Calculated properties

1. TiWO₅ (No. 8): GGA-PBEsol transverse wave speed c_T in a polycrystalline solid 3.071 km s⁻¹, Debye temperature derived from elastic moduli 435.9 K
2. Cs₂AgCoI₅Cl (No. 8): SevenNet-l3i5+D3(BJ) (machine-learned potential) transverse wave speed c_T in a polycrystalline solid 0.972 km s⁻¹, Debye temperature derived from elastic moduli 97.99 K
3. TaNb2MoAs8 (Pm): PET-OMat-S (machine-learned potential) transverse wave speed c_T in a polycrystalline solid 3.115 km s⁻¹, Debye temperature derived from elastic moduli 390.5 K
4. Mg₂Al₃GaO₈ (No. 166): GGA-PBEsol transverse wave speed c_T in a polycrystalline solid 4.845 km s⁻¹, Debye temperature derived from elastic moduli 752.9 K
5. La2YScO6 (R3): MACE-MPA-0 (machine-learned potential) transverse wave speed c_T in a polycrystalline solid 2.930 km s⁻¹, Debye temperature derived from elastic moduli 392.6 K
6. Ti₃Au₃Zn₃AlGa₂ (No. 2): PET-OMAD-S (machine-learned potential) transverse wave speed c_T in a polycrystalline solid 2.194 km s⁻¹, Debye temperature derived from elastic moduli 294.7 K
7. Sc₂TiZn₆ (No. 191): GGA-PBEsol transverse wave speed c_T in a polycrystalline solid 3.261 km s⁻¹, Debye temperature derived from elastic moduli 427.4 K
8. Ca4H6BrCl (C2/m): PET-OMat-S (machine-learned potential) transverse wave speed c_T in a polycrystalline solid 3.110 km s⁻¹, Debye temperature derived from elastic moduli 419.2 K
9. YSc₂N₃ (No. 63): GGA-PBEsol transverse wave speed c_T in a polycrystalline solid 3.800 km s⁻¹, Debye temperature derived from elastic moduli 521.9 K
10. MgHgZn₂Te₃Se (No. 8): PET-OMat-S+D3(BJ) (machine-learned potential) transverse wave speed c_T in a polycrystalline solid 1.729 km s⁻¹, Debye temperature derived from elastic moduli 187.0 K
11. Li3Ta2NbCo3Al3 (Imm2): GGA-PBEsol transverse wave speed c_T in a polycrystalline solid 3.662 km s⁻¹, Debye temperature derived from elastic moduli 516.7 K
12. YTiCu5Pd (Pmm2): SevenNet-l3i5 (machine-learned potential) transverse wave speed c_T in a polycrystalline solid 2.015 km s⁻¹, Debye temperature derived from elastic moduli 274.0 K
13. La₈Bi₂AsP₃Te₂ (No. 12): PET-OMAD-S (machine-learned potential) transverse wave speed c_T in a polycrystalline solid 1.843 km s⁻¹, Debye temperature derived from elastic moduli 196.7 K
14. Lu₄Sc₂IrO₁₂ (No. 1): MACE-MPA-0+D3(BJ) (machine-learned potential) transverse wave speed c_T in a polycrystalline solid 2.810 km s⁻¹, Debye temperature derived from elastic moduli 406.7 K
15. Nb₈TaAl₃Mo₄ (No. 221): PET-OMat-S (machine-learned potential) transverse wave speed c_T in a polycrystalline solid 2.397 km s⁻¹, Debye temperature derived from elastic moduli 311.7 K
16. Mg₂LaPt (No. 63): HSE transverse wave speed c_T in a polycrystalline solid 2.120 km s⁻¹, Debye temperature derived from elastic moduli 245.9 K
17. Co₄Fe₄PdPt₃Ni₄ (No. 12): PET-OMat-S (machine-learned potential) transverse wave speed c_T in a polycrystalline solid 2.808 km s⁻¹, Debye temperature derived from elastic moduli 401.0 K
18. RaCrS₂ (No. 129): GGA-PBEsol transverse wave speed c_T in a polycrystalline solid 2.246 km s⁻¹, Debye temperature derived from elastic moduli 258.0 K
19. HgGeSe (Pmn21): r²SCAN (remark: doubtful: it relaxed to a cell whose proportions differ from the given one's by over 8%) transverse wave speed c_T in a polycrystalline solid 0.821 km s⁻¹, Debye temperature derived from elastic moduli 91.11 K
20. Sr₂CaSe₃ (No. 63): MACE-MPA-0 (machine-learned potential) transverse wave speed c_T in a polycrystalline solid 2.453 km s⁻¹, Debye temperature derived from elastic moduli 260.9 K
21. HfZr₂O (No. 15): MACE-MPA-0 (machine-learned potential) transverse wave speed c_T in a polycrystalline solid 2.575 km s⁻¹, Debye temperature derived from elastic moduli 328.0 K
22. SrLaCu2Ga12 (I4/mmm): SevenNet-l3i5 (machine-learned potential) transverse wave speed c_T in a polycrystalline solid 1.526 km s⁻¹, Debye temperature derived from elastic moduli 191.4 K
23. ordered Sn₀.₂₅Si₀.₇₅O₂ (No. 71): GGA-PBEsol transverse wave speed c_T in a polycrystalline solid 5.400 km s⁻¹, Debye temperature derived from elastic moduli 860.6 K
24. BeZn₃Te₃S (No. 160): PET-MAD-S 1.6 (machine-learned potential) transverse wave speed c_T in a polycrystalline solid 2.415 km s⁻¹, Debye temperature derived from elastic moduli 275.0 K